Calculated properties

P6/mmm yttrium disilicide (101̄0) on an Ia3̄ indium oxide (110) substrate
functional: r²SCAN+rVV10
remark: this method failed a lab check: work of separation
separation work: 1.90 J/m2

Fm3̄m thorium(110) on a P6₃mc cadmium selenide (112̄0) substrate
functional: r²SCAN+rVV10
shortest interfacial contact distance: 2.94 Å
interface dipole Δ: -1.26 eV